{"compound": "Mg2SiSeS3", "space_group": "P1", "method": "PET-OMAD-S (machine-learned potential)", "remark": "without LO-TO splitting", "maximum zone-center phonon frequency (no LO-TO splitting) [cm⁻¹]": 511}
{"compound": "LiCu2AsS4", "space_group": "I-42m", "method": "r2SCAN", "wavenumber of the lowest-lying optical phonon at the Brillouin zone centre (negative if imaginary) [cm⁻¹]": 81.35}
{"compound": "ZrCdO3", "space_group": "Pnma", "method": "HSE06", "theoretical smallest direct gap [eV]": 4.163}
{"compound": "Sc2Fe2Al", "space_group": "Immm", "method": "PBEsol", "polycrystalline longitudinal sound velocity [km s⁻¹]": 6.031, "vt (polycrystal) [km s⁻¹]": 3.046, "θD from elastic constants [K]": 406.9}
{"compound": "Ga4P3As", "space_group": "P-43m", "method": "SOGGA11-X", "theoretical VBM–CBM gap [eV]": 3.70, "measured": "GaP0.75As0.25 (alloy, F-43m): band gap 2.12 eV (300 K, indirect, single-crystal epitaxial film, optical measurement)"}
{"compound": "Zn3HgOTe3", "space_group": "R3m", "method": "r2SCAN", "remark": "without LO-TO splitting", "maximum zone-center phonon frequency (no LO-TO splitting) [cm⁻¹]": 531}
{"compound": "NiV2", "space_group": "Fmmm", "method": "r2SCAN", "D(E) averaged from about 0.2 eV below to about 0.2 eV above EF [states/eV per atom]": 0.971, "mean Fermi velocity ⟨vF⟩ [10⁵ m/s]": 3.439}
{"compound": "Ag3LiNa2C6", "space_group": "R32", "system": "+2.25% uniaxial strain along [11-20], other dimensions held", "method": "PBEsol", "strain-induced change in total energy [meV atom⁻¹]": 0.727, "uniaxial tensile stress (negative in compression) [GPa]": 0.527}
{"compound": "Sn2GaAuBa", "space_group": "I4mm", "method": "HSE06", "D(E) averaged from about 0.2 eV below to about 0.2 eV above EF [states/eV per atom]": 0.265}
{"compound": "AlInN2", "space_group": "R-3m", "system": "at 3 GPa", "method": "PBEsol", "theoretical smallest direct gap [eV]": 2.371, "measured": "Al0.5In0.5N (alloy, wurtzite, P63mc): optical gap 2.56 eV (film, sputtered on sapphire, degenerate n-type 10^20-10^21 cm-3, Burstein-Moss shifted)"}
{"compound": "LiC2O2", "space_group": "C2/m", "system": "+1% biaxial strain in the (010) plane", "method": "HSE06", "wavenumber of the lowest-lying optical phonon at the Brillouin zone centre (negative if imaginary) [cm⁻¹]": 89.55}
{"compound": "C2HgN2S2", "space_group": "P2_1/c", "method": "MACE-MPA-0+D3(BJ) (machine-learned potential)", "E_form [eV per atom]": 0.20, "measured": "C2HgN2S2 (C2/m): formation enthalpy 200.8 kJ/mol, or 0.2973 eV/atom (298.15 K)"}
{"compound": "InCoIrSc", "space_group": "F-43m", "method": "GAM", "remark": "without LO-TO splitting", "maximum zone-center phonon frequency (no LO-TO splitting) [cm⁻¹]": 262}
{"compound": "HfGeS", "space_group": "P4/nmm", "method": "MVS", "remark": "doubtful", "D(E) averaged from about 0.4 eV below to about 0.4 eV above EF [states/eV per atom]": 0.071}
{"compound": "NiIr2", "space_group": "P-3m1", "system": "+2% uniaxial strain along [11-20]", "method": "r2SCAN+rVV10", "D(E) averaged from about 0.2 eV below to about 0.2 eV above EF [states/eV per atom]": 1.089, "mean Fermi velocity ⟨vF⟩ [10⁵ m/s]": 4.466, "spin polarization ratio near the Fermi energy [%]": -21.83, "largest atomic spin magnetic moment [Bohr magnetons]": 0.518, "strain-induced change in total energy [meV atom⁻¹]": 7.635, "uniaxial tensile stress (negative in compression) [GPa]": 9.036}
{"compound": "BiFrBr6", "space_group": "R-3", "system": "+2.25% biaxial strain in the (11-20) plane, other dimensions held", "method": "HSE06", "average distance from each atom to its closest neighbor [Å]": 2.827, "shortest Bi–X distance (X in the first shell) [Å]": 2.662, "longest Bi–X distance (X = first-shell neighbor) [Å]": 2.668}